Relaxed structures from a DFT study of an ordered monolayer of the sulfonic acid C18H38O3S (R-SO3H → RSO3* + ½ H2, R = octadecyl) on bare Pt(111)

They can include metastable forms, forms that only their symmetry keeps from distorting, and reference structures, such as a clean host or a free molecule. Many lattices were held, and may come from another functional. Learned potentials proposed many of the starting structures, and made any amorphous part.

A slab (18 C, 37 H, 3 O, 12 Pt and 1 S atoms), relaxed in rev-vdW-DF2 with the first 6 atoms held:
71
Lattice="-4.1634 2.4037 0 0 -4.8075 0 0 0 54" pbc="T T F"
Pt 0 -3.205 1
Pt -1.388 -0.801 1
Pt -2.776 1.603 1
Pt -2.776 -1.603 3.266
Pt 0 -1.603 3.266
Pt -1.388 0.801 3.266
Pt -1.707 -2.585 5.569
Pt -3.086 -0.201 5.577
Pt -0.331 -0.166 5.575
Pt -0.862 -3.721 7.902
Pt -2.267 -1.284 7.919
Pt -3.643 1.106 7.889
O -0.884 -3.558 10.055
O -2.118 -1.409 10.12
O -3.297 1.28 10.642
S -2.03 -2.801 10.655
C -1.492 -2.589 12.345
H -0.576 -1.983 12.258
H -0.545 0.291 12.398
H -2.279 -1.999 12.844
C -1.234 -3.927 13.028
H -2.177 0.306 13.081
C -0.652 -3.737 14.43
H -3.885 -0.736 14.361
H -3.82 1.558 14.524
H -1.347 -3.137 15.048
C -0.35 -0.244 15.143
H -1.279 -0.841 15.221
C -3.915 -2.453 16.536
H -2.99 -1.85 16.455
H -2.906 0.446 16.644
H -0.447 -4.255 17.153
H -0.362 -1.958 17.346
C -3.601 1.049 17.26
H -2.076 -2.945 18.561
C -2.999 1.256 18.649
H -1.984 -0.649 18.766
H -3.694 1.859 19.264
C -2.678 -0.044 19.38
H -3.601 -0.648 19.472
H -1.15 -4.03 20.675
C -2.073 0.172 20.767
H -1.057 -1.732 20.896
H -2.768 0.779 21.379
C -1.753 -1.124 21.506
H -2.676 -1.729 21.6
H -0.228 -0.295 22.798
C -1.152 -0.899 22.893
H -0.133 -2.801 23.04
H -1.848 -0.288 23.499
C -0.831 -2.189 23.643
H -1.754 -2.794 23.739
H -3.476 1.061 24.931
C -0.234 -1.949 25.029
H -3.374 -1.444 25.203
H -0.933 -1.334 25.627
C -4.077 -0.826 25.795
H -0.835 -3.835 25.896
H -2.562 0.038 27.074
C -3.486 -0.564 27.18
H -2.469 -2.463 27.398
H -0.023 -2.339 27.761
C -3.173 -1.83 27.973
H -4.096 -2.431 28.081
H -1.655 -0.96 29.237
C -2.587 -1.542 29.355
H -1.605 -3.467 29.64
H -3.281 -0.888 29.913
C -2.303 -2.8 30.171
H -3.229 1.438 30.354
H -1.86 -2.559 31.15

A slab (18 C, 37 H, 3 O, 12 Pt and 1 S atoms), relaxed in rev-vdW-DF2 with the first 6 atoms held:
71
Lattice="-4.1634 2.4037 0 0 -4.8075 0 0 0 54" pbc="T T F"
Pt 0 -3.205 1
Pt -1.388 -0.801 1
Pt -2.776 1.603 1
Pt -2.776 -1.603 3.266
Pt 0 -1.603 3.266
Pt -1.388 0.801 3.266
Pt -0.002 -4.431 5.578
Pt -1.383 -2.026 5.58
Pt -2.775 0.372 5.56
Pt -2.76 -2.203 7.902
Pt -0.01 -2.199 7.891
Pt -1.357 0.203 7.909
O -4.045 0.25 10.101
O -2.797 -2.413 10.182
O -1.575 0.241 10.277
S -2.828 0.966 10.578
H -4.108 -2.007 12.349
C -3.029 0.943 12.372
H -3.851 0.231 12.533
H -2.104 0.508 12.782
H -2.45 -1.865 12.942
C -3.35 -2.505 12.978
H -0.604 -0.882 14.409
C -3.85 2.143 14.416
H -0.71 -3.164 14.526
H -3.11 1.574 15.012
C -4.151 -1.348 15.126
H -3.23 -0.735 15.174
C -0.546 -3.951 16.535
H -1.469 0.247 16.477
H -1.56 -2.046 16.669
H -3.994 -2.145 17.132
C -0.852 -2.65 17.27
H -4.091 0.359 17.343
H -2.354 1.333 18.59
C -1.43 -2.868 18.667
H -2.447 -0.966 18.815
H -0.724 -3.474 19.267
C -1.742 -1.574 19.413
H -0.819 -0.969 19.496
H -3.248 -2.411 20.722
C -2.325 -1.805 20.807
H -3.341 0.097 20.962
H -1.62 -2.415 21.404
C -2.639 -0.516 21.56
H -1.715 0.089 21.65
H -4.149 -1.36 22.859
C -3.227 -0.753 22.95
H -0.086 -1.258 23.112
H -2.524 -1.364 23.547
C -3.547 0.532 23.709
H -2.626 1.139 23.805
H -0.897 -2.727 24.995
C -4.139 0.283 25.095
H -0.999 -0.224 25.281
H -3.438 -0.336 25.687
C -0.295 -0.845 25.868
H -3.537 -2.643 25.972
H -1.808 -1.716 27.145
C -0.884 -1.115 27.252
H -1.897 0.783 27.484
H -0.183 -1.749 27.828
C -1.194 0.146 28.053
H -0.269 -4.064 28.164
H -2.711 -0.729 29.315
C -1.776 -0.151 29.435
H -2.751 -3.033 29.744
H -1.082 -0.813 29.985
C -2.052 1.1 30.264
H -1.124 -3.142 30.448
H -2.491 0.848 31.243

A slab (18 C, 37 H, 3 O, 12 Pt and 1 S atoms), relaxed in rev-vdW-DF2 with the first 6 atoms held:
71
Lattice="-4.1634 2.4037 0 0 -4.8075 0 0 0 54" pbc="T T F"
Pt 0 -3.205 1
Pt -1.388 -0.801 1
Pt -2.776 1.603 1
Pt -2.776 -1.603 3.266
Pt 0 -1.603 3.266
Pt -1.388 0.801 3.266
Pt -0.013 -4.428 5.564
Pt -1.378 -2.029 5.564
Pt -2.775 0.376 5.596
Pt -2.772 -2.169 7.891
Pt -4.161 0.242 7.917
Pt -1.407 0.231 7.908
O -0.116 -2.07 10.113
O -1.336 0.096 10.07
O -3.096 -2.365 10.663
S -0.202 -0.682 10.664
H -1.659 -1.523 12.253
C -0.74 -0.923 12.349
H -1.681 -3.803 12.444
H -4.118 0.877 12.833
H -0.042 -3.833 13.11
C -0.987 0.404 13.057
H -2.488 -0.397 14.396
C -1.556 0.198 14.462
H -2.55 -2.694 14.585
H -0.855 -0.408 15.067
C -1.85 -3.302 15.191
H -0.92 -2.705 15.265
H -3.36 0.694 16.51
C -2.434 1.297 16.588
H -3.441 -1.602 16.726
H -1.732 0.689 17.191
C -2.743 -2.214 17.33
H -1.817 -1.613 17.418
H -0.097 -0.639 18.63
C -3.337 -2.438 18.72
H -0.185 -2.937 18.861
H -2.638 -3.049 19.323
C -3.653 -1.146 19.467
H -2.728 -0.544 19.562
H -1.012 0.423 20.76
C -0.09 -3.778 20.854
H -1.112 -1.878 20.999
H -3.556 -1.984 21.461
C -0.412 -2.488 21.602
H -3.654 0.523 21.695
H -1.93 -3.323 22.899
C -1.006 -2.721 22.991
H -2.022 -0.818 23.149
H -0.307 -3.335 23.59
C -1.32 -1.432 23.746
H -0.396 -0.828 23.836
H -2.829 -2.278 25.046
C -1.907 -1.671 25.136
H -2.922 0.231 25.302
H -1.203 -2.284 25.731
C -2.222 -0.387 25.897
H -1.298 0.216 25.995
H -3.739 -1.24 27.181
C -2.814 -0.638 27.283
H -3.831 1.262 27.484
H -2.115 -1.264 27.87
C -3.128 0.633 28.065
H -2.205 1.235 28.171
H -0.485 -2.633 29.333
C -3.716 0.355 29.449
H -0.537 -0.121 29.721
H -3.023 -0.294 30.013
C -4.002 1.618 30.255
H -3.077 -2.618 30.437
H -0.283 -1.024 31.235

A slab (36 C, 74 H, 6 O, 28 Pt and 2 S atoms), relaxed in rev-vdW-DF2 with the first 14 atoms held:
146
Lattice="-9.7146 -2.4037 0 0 -4.8075 0 0 0 54" pbc="T T F"
Pt -6.939 -5.609 1
Pt -4.163 -5.609 1
Pt -8.327 -3.205 1
Pt -5.551 -3.205 1
Pt -2.776 -3.205 1
Pt 0 -3.205 1
Pt -1.388 -0.801 1
Pt -8.327 -6.41 3.266
Pt -6.939 -4.006 3.266
Pt -4.163 -4.006 3.266
Pt -1.388 -4.006 3.266
Pt -5.551 -1.603 3.266
Pt -2.776 -1.603 3.266
Pt 0 -1.603 3.266
Pt -9.699 -6.811 5.56
Pt -8.326 -4.409 5.575
Pt -5.554 -4.405 5.599
Pt -2.799 -4.411 5.56
Pt -6.954 -2.001 5.558
Pt -4.134 -2 5.57
Pt -1.38 -2.006 5.595
Pt -6.894 -4.577 7.926
Pt -1.387 -4.588 7.864
Pt -4.153 -4.543 7.938
Pt -8.317 -2.177 7.909
Pt -5.555 -2.157 7.876
Pt -2.795 -2.177 7.937
Pt -0.043 -2.174 7.903
O -9.606 -4.54 10.109
O -4.086 -4.441 10.105
O -2.696 -2.361 10.096
O -8.35 -2.395 10.159
O -7.127 -4.541 10.275
S -8.39 -3.824 10.588
S -3.48 -3.333 10.927
H -5.129 -1.642 10.871
C -4.86 -2.41 11.617
H -5.682 -3.139 11.68
O -2.696 -3.86 12.023
H -0.141 -4.45 12.173
C -8.562 -3.77 12.362
H -0.99 -1.129 12.575
H -8.591 -4.822 12.692
H -7.625 -3.315 12.72
C -0.072 -0.556 12.788
H -5.782 -4.889 12.876
H -3.59 -1.189 12.875
C -4.496 -1.811 12.974
H -6.586 -6.33 13.496
C -5.633 -5.764 13.534
H -4.255 -2.628 13.677
H -1.181 -3.191 14.032
C -9.705 -2.576 14.269
H -8.741 -6.868 14.459
H -2.099 -4.59 14.553
C -1.136 -4.068 14.705
H -9.685 -3.486 14.899
H -6.565 -3.493 14.88
C -5.388 -5.304 14.972
H -4.422 -4.764 15.026
H -7.481 -4.924 15.368
C -6.508 -4.409 15.501
H -5.277 -1.383 15.627
H -2.183 -1.789 15.874
C -1.025 -3.599 16.153
H -0.055 -3.083 16.304
H -3.131 -3.177 16.412
C -2.162 -2.66 16.559
H -1.007 -4.472 16.833
H -7.521 -2.186 16.801
C -6.357 -4.003 16.967
H -5.385 -3.492 17.112
H -8.459 -3.601 17.286
C -7.488 -3.089 17.442
H -6.319 -4.909 17.602
H -3.214 -5.164 17.733
C -2.063 -2.172 18.003
H -1.092 -1.659 18.152
H -4.169 -1.747 18.255
C -3.199 -1.234 18.409
H -8.538 -5.657 18.694
H -2.044 -3.044 18.686
C -7.375 -2.663 18.905
H -6.405 -2.153 19.066
H -9.482 -7.063 19.188
C -8.512 -6.55 19.348
H -4.253 -3.751 19.611
H -7.352 -3.561 19.553
C -3.102 -5.569 19.859
H -2.131 -5.057 20.013
H -5.208 -5.146 20.117
C -4.238 -4.636 20.276
H -3.083 -1.642 20.532
H -9.569 -4.29 20.572
C -8.413 -6.106 20.807
H -7.443 -5.596 20.971
H -0.806 -3.287 21.072
C -9.551 -5.179 21.234
H -5.29 -2.358 21.503
H -8.396 -2.189 21.465
C -4.139 -4.179 21.731
H -3.167 -3.67 21.89
H -6.245 -3.757 22.001
C -5.273 -3.249 22.161
H -4.121 -5.067 22.394
H -0.894 -0.503 22.442
C -9.459 -4.724 22.691
H -8.489 -4.214 22.856
H -1.853 -1.901 22.932
C -0.884 -1.39 23.105
H -6.319 -5.791 23.416
H -9.446 -5.611 23.354
C -5.166 -2.806 23.619
H -4.193 -2.3 23.777
H -7.269 -2.387 23.91
C -6.296 -1.88 24.066
H -1.947 -3.921 24.303
H -5.144 -3.701 24.272
C -0.809 -0.936 24.562
H -9.556 -2.829 24.74
H -2.92 -5.32 24.755
C -1.956 -4.814 24.958
H -0.805 -1.823 25.225
H -7.345 -4.436 25.325
C -6.183 -6.253 25.528
H -5.21 -5.746 25.684
H -8.286 -5.842 25.827
C -7.315 -5.33 25.978
H -3.044 -2.543 26.148
H -6.159 -2.342 26.177
C -1.922 -4.371 26.421
H -4.034 -3.946 26.545
H -0.96 -3.863 26.632
C -3.08 -3.443 26.79
H -1.942 -5.263 27.077
H -8.432 -3.094 27.249
C -7.201 -4.888 27.438
H -6.242 -4.354 27.583
H -9.322 -4.53 27.796
C -8.361 -3.996 27.879
H -7.151 -5.782 28.086
C -3.086 -3.032 28.261
H -2.154 -2.509 28.534
H -3.927 -2.356 28.488
H -3.175 -3.913 28.918
H -8.25 -3.668 28.925

A slab (36 C, 74 H, 6 O, 28 Pt and 2 S atoms), relaxed in rev-vdW-DF2 with the first 14 atoms held:
146
Lattice="-9.7146 -2.4037 0 0 -4.8075 0 0 0 54" pbc="T T F"
Pt -6.939 -5.609 1
Pt -4.163 -5.609 1
Pt -8.327 -3.205 1
Pt -5.551 -3.205 1
Pt -2.776 -3.205 1
Pt 0 -3.205 1
Pt -1.388 -0.801 1
Pt -8.327 -6.41 3.266
Pt -6.939 -4.006 3.266
Pt -4.163 -4.006 3.266
Pt -1.388 -4.006 3.266
Pt -5.551 -1.603 3.266
Pt -2.776 -1.603 3.266
Pt 0 -1.603 3.266
Pt -2.799 -4.367 5.548
Pt -9.686 -6.768 5.56
Pt -8.328 -4.362 5.58
Pt -5.566 -4.353 5.592
Pt -4.165 -1.961 5.571
Pt -1.387 -1.965 5.583
Pt -6.933 -1.949 5.598
Pt -6.937 -4.471 7.936
Pt -4.151 -4.483 7.876
Pt -1.389 -4.483 7.866
Pt -8.364 -2.075 7.932
Pt -5.592 -2.071 7.917
Pt -2.744 -2.082 7.901
Pt -0.031 -2.077 7.934
O -4.112 -4.642 10.051
O -8.384 -2.234 10.192
O -2.859 -1.978 10.184
O -9.613 -4.379 10.303
O -7.129 -4.376 10.283
O -5.339 -1.986 10.256
S -4.098 -1.244 10.548
S -8.369 -3.652 10.651
H -2.741 -4.084 11.956
C -4.002 -0.994 12.301
C -8.373 -3.524 12.447
H -7.132 -1.767 12.446
H -1.868 -0.724 12.468
H -4.948 -5.299 12.562
C -2.787 -4.945 12.647
H -9.336 -3.041 12.679
H -8.402 -4.563 12.819
H -6.253 -3.257 12.782
H -3.982 -1.99 12.772
C -7.194 -2.721 13.001
H -1.693 -2.663 13.742
C -2.855 -4.455 14.087
H -3.817 -3.927 14.249
H -0.743 -4.039 14.305
C -1.709 -3.516 14.448
H -6.157 -5.445 14.471
C -7.328 -2.453 14.509
H -8.298 -6.762 14.705
H -2.866 -5.312 14.787
H -5.227 -2.078 14.896
H -7.364 -3.41 15.065
C -6.2 -1.574 15.062
H -0.668 -1.193 15.594
C -1.808 -3.01 15.882
H -2.783 -2.5 16.022
H -9.421 -4.976 16.133
C -0.681 -2.065 16.277
H -5.171 -4.194 16.379
C -6.327 -6.016 16.545
H -1.824 -3.873 16.576
H -7.301 -5.519 16.718
H -4.224 -5.601 16.867
C -5.198 -5.096 17.023
H -6.345 -2.13 17.159
H -9.375 -6.974 17.465
C -0.797 -1.586 17.719
H -1.775 -1.082 17.86
H -8.413 -3.55 17.989
C -9.39 -3.046 18.137
H -4.15 -2.842 18.256
H -0.814 -2.461 18.397
C -5.306 -4.66 18.486
H -6.277 -4.152 18.649
H -3.199 -4.237 18.767
C -4.171 -3.727 18.921
H -5.323 -5.553 19.141
H -8.367 -5.569 19.345
C -9.509 -2.584 19.584
H -0.771 -4.483 19.729
H -7.409 -2.152 19.862
C -8.384 -6.454 20.011
H -3.126 -1.44 20.125
H -9.528 -3.466 20.253
C -4.27 -3.264 20.376
H -5.243 -2.759 20.535
H -2.164 -2.827 20.641
C -3.139 -2.322 20.796
H -4.28 -4.146 21.045
H -7.36 -4.174 21.23
C -8.502 -5.997 21.462
H -9.478 -5.494 21.609
H -6.402 -5.566 21.739
C -7.377 -5.061 21.892
H -2.09 -4.84 22.001
H -8.521 -6.882 22.127
C -3.238 -1.855 22.249
H -4.211 -1.348 22.405
H -1.133 -1.423 22.518
C -2.106 -0.916 22.67
H -3.252 -2.736 22.918
H -6.346 -2.787 23.125
C -7.491 -4.611 23.346
H -8.467 -4.107 23.497
H -5.39 -4.185 23.625
C -6.364 -3.679 23.782
H -1.062 -3.437 23.893
H -7.511 -5.5 24.006
C -2.211 -5.259 24.123
H -3.185 -4.752 24.276
H -0.108 -4.831 24.404
C -1.081 -4.324 24.555
H -2.23 -1.336 24.79
H -5.323 -1.419 25.031
C -6.479 -3.239 25.239
H -7.453 -2.732 25.39
H -4.377 -2.821 25.535
C -5.35 -2.313 25.686
H -0.031 -2.055 25.808
H -6.505 -4.132 25.891
C -1.194 -3.872 26.011
H -2.165 -3.359 26.161
H -8.805 -5.864 26.312
C -0.062 -2.949 26.461
H -1.223 -4.762 26.669
H -4.273 -4.861 26.943
C -5.468 -1.869 27.144
H -6.438 -6.162 27.287
H -3.356 -1.469 27.498
C -4.326 -5.76 27.58
H -8.682 -3.107 27.74
H -5.502 -2.761 27.797
C -0.182 -2.508 27.92
H -1.146 -1.985 28.062
H -7.782 -4.53 28.304
C -8.751 -4.008 28.372
H -4.442 -5.428 28.624
H -0.227 -3.404 28.568
H -8.879 -3.678 29.415

A slab (36 C, 74 H, 6 O, 28 Pt and 2 S atoms), relaxed in rev-vdW-DF2 with the first 14 atoms held:
146
Lattice="-9.7146 -2.4037 0 0 -4.8075 0 0 0 54" pbc="T T F"
Pt -6.939 -5.609 1
Pt -4.163 -5.609 1
Pt -8.327 -3.205 1
Pt -5.551 -3.205 1
Pt -2.776 -3.205 1
Pt 0 -3.205 1
Pt -1.388 -0.801 1
Pt -8.327 -6.41 3.266
Pt -6.939 -4.006 3.266
Pt -4.163 -4.006 3.266
Pt -1.388 -4.006 3.266
Pt -5.551 -1.603 3.266
Pt -2.776 -1.603 3.266
Pt 0 -1.603 3.266
Pt -8.385 -4.842 5.514
Pt -6.985 -2.437 5.516
Pt -4.215 -2.42 5.533
Pt -0.061 -0.018 5.532
Pt -2.818 -4.857 5.558
Pt -5.587 -4.812 5.576
Pt -1.425 -2.427 5.602
Pt -7.124 -5.692 7.797
Pt -8.469 -3.306 7.794
Pt -2.942 -3.297 7.811
Pt -4.342 -5.703 7.862
Pt -5.733 -3.298 7.879
Pt -0.155 -3.312 7.894
Pt -1.543 -0.901 7.904
O -9.639 -5.977 10.029
O -4.328 -5.78 9.975
O -5.921 -2.909 10.031
O -1.507 -0.703 10.044
S -0.446 -4.758 10.813
S -5.061 -1.973 10.834
H -6.933 -5.386 11.125
O -9.107 -3.205 11.327
H -2.075 -3.337 11.674
O -4.161 -2.678 11.726
C -6.157 -5.765 11.814
H -5.522 -4.916 12.124
C -1.333 -3.99 12.161
H -7.357 -2.553 12.622
H -2.693 -0.816 12.558
H -0.575 -3.358 12.655
C -6.731 -1.727 12.995
C -1.997 -4.978 13.12
H -8.301 -5.064 13.283
H -5.907 -2.169 13.582
H -1.235 -0.831 13.575
H -3.463 -3.517 13.719
C -7.567 -5.623 13.895
C -2.761 -4.212 14.209
H -6.916 -4.857 14.361
H -8.946 -2.364 14.494
H -4.191 -5.794 14.6
H -2.056 -3.581 14.784
C -8.289 -6.421 14.977
C -3.546 -5.102 15.176
H -0.117 -2.546 15.346
H -5.117 -3.665 15.542
H -7.549 -2.199 15.559
H -2.852 -0.938 15.753
C -9.112 -5.56 15.929
C -4.407 -4.276 16.136
H -8.452 -4.833 16.441
H -0.792 -4.727 16.447
H -5.833 -5.833 16.631
H -3.765 -3.549 16.67
C -0.156 -3.982 16.965
C -5.19 -5.101 17.158
H -1.735 -2.543 17.293
H -6.757 -3.642 17.479
H -9.148 -6.976 17.564
H -4.485 -5.704 17.765
C -1.02 -3.138 17.897
C -6.05 -4.241 18.087
H -2.422 -4.711 18.39
H -0.386 -2.398 18.424
H -7.474 -5.789 18.607
H -5.406 -3.504 18.606
C -1.792 -3.969 18.919
C -6.834 -5.047 19.124
H -3.377 -2.531 19.231
H -8.406 -3.591 19.432
H -1.079 -4.561 19.526
H -6.127 -5.641 19.738
C -2.665 -3.123 19.842
C -7.698 -4.184 20.044
H -4.072 -4.691 20.341
H -2.035 -2.38 20.367
H -9.116 -5.737 20.563
H -7.059 -3.442 20.562
C -3.441 -3.947 20.866
C -8.48 -4.993 21.08
H -5.024 -2.505 21.171
H -0.344 -1.138 21.383
H -2.73 -4.536 21.478
H -7.771 -5.583 21.696
C -4.313 -3.095 21.785
C -9.349 -4.132 21.998
H -5.724 -4.656 22.294
H -3.681 -2.35 22.307
H -8.715 -3.389 22.518
H -1.054 -3.283 22.512
C -5.09 -3.913 22.814
C -0.417 -2.54 23.031
H -6.669 -2.467 23.125
H -1.992 -1.086 23.338
H -4.377 -4.503 23.425
H -9.423 -5.536 23.645
C -5.956 -3.056 23.735
C -1.284 -1.68 23.951
H -7.37 -4.61 24.261
H -5.318 -2.311 24.25
H -2.712 -3.226 24.466
H -0.646 -0.939 24.471
C -6.726 -3.869 24.774
C -2.066 -2.49 24.984
H -8.296 -2.416 25.097
H -3.631 -1.031 25.31
H -6.011 -4.462 25.378
H -1.357 -3.09 25.59
C -7.579 -3.006 25.703
C -2.918 -1.627 25.914
H -8.994 -4.553 26.246
H -6.933 -2.262 26.209
H -2.27 -0.888 26.424
H -4.354 -3.157 26.451
C -8.345 -3.811 26.752
C -3.689 -2.432 26.959
H -0.197 -4.764 27.074
H -5.226 -5.763 27.315
H -7.629 -4.404 27.355
H -2.978 -3.043 27.551
C -9.193 -2.943 27.682
C -4.513 -1.561 27.907
H -8.544 -2.198 28.178
H -0.889 -2.101 28.262
H -3.845 -5.642 28.407
H -5.954 -3.096 28.482
C -0.231 -1.352 28.735
C -5.272 -2.372 28.957
H -9.244 -4.299 29.389
H -0.858 -0.711 29.375
H -4.576 -2.943 29.593
H -5.874 -1.725 29.615

A slab (18 C, 37 H, 3 O, 16 Pt and 1 S atoms), relaxed in rev-vdW-DF2 with the first 8 atoms held:
75
Lattice="-5.5512 0 0 0 -4.8075 0 0 0 54" pbc="T T F"
Pt -2.776 -3.205 1
Pt 0 -3.205 1
Pt -4.163 -0.801 1
Pt -1.388 -0.801 1
Pt -4.163 -4.006 3.266
Pt -1.388 -4.006 3.266
Pt -2.776 -1.603 3.266
Pt 0 -1.603 3.266
Pt -1.4 -2.459 5.537
Pt -5.545 -0.044 5.53
Pt -2.783 -0.031 5.548
Pt -4.158 -2.42 5.579
Pt -0.015 -3.29 7.823
Pt -1.368 -0.894 7.812
Pt -2.761 -3.305 7.883
Pt -4.17 -0.894 7.9
O -2.892 -3.341 10.005
O -4.182 -0.685 10.043
H -1.526 -1.086 10.655
S -3.401 -4.489 10.856
C -1.915 -0.463 11.483
H -1.212 -4.435 11.64
O -4.193 -4.002 11.962
H -0.259 -2.314 12.535
H -2.819 -2.107 12.577
C -2.142 -1.258 12.766
C -0.796 -1.743 13.314
H -0.157 -0.866 13.535
H -2.641 -0.612 13.51
H -4.56 -3.556 14.326
H -1.542 -3.502 14.343
C -0.931 -2.606 14.57
C -5.124 -3.038 15.124
H -1.494 -2.049 15.347
H -4.531 -2.136 15.377
H -3.315 -0.128 16.015
H -0.279 -0.026 16.11
C -5.21 -3.947 16.349
C -3.836 -4.407 16.839
H -3.21 -3.52 17.066
H -0.188 -3.422 17.169
H -1.997 -1.499 17.714
H -4.518 -1.394 17.843
C -3.89 -0.509 18.066
C -2.511 -0.967 18.54
H -1.884 -0.081 18.76
H -4.404 -4.785 18.892
H -0.661 -2.857 19.424
H -3.183 -2.762 19.551
C -2.559 -1.873 19.77
C -1.178 -2.325 20.247
H -0.555 -1.435 20.466
H -3.076 -1.342 20.595
H -4.88 -4.213 21.138
H -1.848 -4.118 21.262
C -1.226 -3.227 21.48
C -5.396 -3.676 21.959
H -4.772 -2.785 22.171
H -1.744 -2.695 22.302
H -3.557 -0.768 22.834
H -0.519 -0.65 22.988
C -5.439 -4.572 23.197
C -4.055 -0.222 23.66
H -3.422 -4.143 23.857
H -0.392 -4.032 24.024
H -2.21 -2.12 24.522
H -4.716 -1.999 24.709
C -4.083 -1.111 24.903
C -2.693 -1.566 25.35
H -2.058 -0.678 25.527
H -4.576 -0.567 25.734
H -3.337 -3.338 26.449
C -2.719 -2.438 26.605
H -1.708 -2.77 26.89
H -3.145 -1.887 27.459

A slab (18 C, 37 H, 3 O, 16 Pt and 1 S atoms), relaxed in rev-vdW-DF2 with the first 8 atoms held:
75
Lattice="2.7756 4.8075 0 -2.7756 4.8075 0 0 0 54" pbc="T T F"
Pt 0 1.603 1
Pt -1.388 4.006 1
Pt 1.388 4.006 1
Pt 0 6.41 1
Pt 0 3.205 3.266
Pt -1.388 5.609 3.266
Pt 1.388 5.609 3.266
Pt 0 8.012 3.266
Pt -1.156 2.259 5.542
Pt -2.504 4.669 5.56
Pt 0.278 4.684 5.576
Pt -1.165 7.049 5.572
Pt 0.668 1.236 7.936
Pt -0.733 3.641 7.856
Pt 2.046 3.624 7.863
Pt 0.68 6.019 7.922
O 0.788 6.345 10.041
O 0.489 1.115 10.101
H 1.826 3.72 10.854
S 1.998 6.063 10.91
C 1.676 4.468 11.655
O -0.648 2.258 11.941
H 0.601 4.487 11.903
H -1.941 4.185 12.583
H -0.544 6.866 12.715
C -0.228 8.999 12.877
C -0.599 7.648 13.497
H 2.41 5.001 13.615
H 1.12 2.865 13.822
H 1.349 7.243 14.336
H -0.063 5.132 14.434
C 0.295 7.255 14.671
C -0.075 5.887 15.247
H 0.229 8.021 15.466
H -1.12 5.913 15.614
H 1.887 5.365 15.998
H 0.414 3.312 16.169
C 0.847 5.425 16.376
C 0.444 4.075 16.972
H 0.862 6.191 17.175
H -0.592 4.145 17.36
H -0.371 8.32 17.7
H -1.886 6.302 17.904
C 1.37 3.599 18.09
C 0.949 2.262 18.702
H 1.414 4.369 18.885
H -0.079 2.354 19.108
H 0.136 6.48 19.397
H -1.398 4.483 19.633
C -0.889 6.581 19.806
C -1.317 5.251 20.427
H -0.821 7.352 20.598
H -2.336 5.357 20.85
H 0.649 4.635 21.093
H -0.906 2.662 21.367
C -0.367 4.754 21.518
C -0.806 3.435 22.154
H -0.275 5.528 22.304
H -1.82 3.558 22.586
H 1.156 2.792 22.802
H -0.44 0.855 23.107
C 0.147 2.933 23.239
C -0.308 1.626 23.89
H 0.262 3.713 24.016
H 1.466 6.581 24.342
H -1.121 5.758 24.51
H 0.054 8.644 24.797
C -2.124 5.907 24.958
C -2.593 4.595 25.59
H 0.782 1.863 25.749
H 1.954 4.746 26.031
H -0.631 3.896 26.241
C -1.638 4.065 26.659
H 0.786 7.916 27.079
H -1.536 4.781 27.49

A slab (18 C, 37 H, 3 O, 16 Pt and 1 S atoms), relaxed in rev-vdW-DF2 with the first 8 atoms held:
75
Lattice="2.7756 4.8075 0 -2.7756 4.8075 0 0 0 54" pbc="T T F"
Pt 0 1.603 1
Pt -1.388 4.006 1
Pt 1.388 4.006 1
Pt 0 6.41 1
Pt 0 3.205 3.266
Pt -1.388 5.609 3.266
Pt 1.388 5.609 3.266
Pt 0 8.012 3.266
Pt 0.016 0.411 5.556
Pt -1.377 2.807 5.588
Pt 1.384 2.837 5.576
Pt -0.024 5.229 5.561
Pt -0.029 2.653 7.936
Pt 1.38 5.042 7.867
Pt -1.394 5.068 7.906
Pt 0.008 7.461 7.923
O -1.468 5.138 10.091
O 0.143 2.531 10.213
O -0.172 7.225 10.48
S -1.457 6.533 10.649
H 2.097 5.042 11.879
C -1.704 6.21 12.387
H -0.94 5.452 12.621
C -0.339 0.896 12.696
H 1.737 6.558 12.717
H 1.323 2.332 12.92
H 0.447 4.104 13.671
H 0.238 8.811 13.888
C 2.42 4.931 14.018
C 1.015 4.571 14.5
H 0.161 0.702 14.808
H 0.464 5.499 14.753
H -0.962 2.816 15.362
H -1.213 7.511 15.441
C 1.014 3.631 15.704
C -0.386 3.265 16.195
H 1.588 4.09 16.532
H -0.932 4.189 16.472
H 0.159 1.377 17.101
H 0.41 6.315 17.058
C -0.379 2.305 17.384
C 1 6.752 17.887
H 0.208 2.748 18.211
H 0.465 7.678 18.179
H 1.547 4.855 18.773
H -0.976 4.988 18.753
C 1.014 5.782 19.067
C -0.379 5.421 19.58
H 1.609 6.217 19.894
H -0.911 6.346 19.881
H 0.174 3.52 20.452
H 0.426 8.46 20.454
C -0.357 4.445 20.755
C -1.747 4.082 21.277
H 0.244 4.876 21.579
H -2.276 5.006 21.585
H -1.187 2.178 22.139
H -0.934 7.116 22.164
C -1.714 3.102 22.45
C -0.324 7.545 22.983
H -1.107 3.531 23.269
H 1.924 3.661 23.296
H 0.243 5.641 23.838
H 0.497 0.961 23.883
C -0.283 6.564 24.154
C -1.664 6.199 24.698
H 0.586 2.314 25.014
H 0.331 6.993 24.97
H -1.092 4.299 25.555
H 1.92 4.41 25.61
C -1.62 5.219 25.871
C 2.543 4.863 26.4
H -1.01 5.654 26.684
H 2.014 5.762 26.759
H -0.181 8.957 27.237
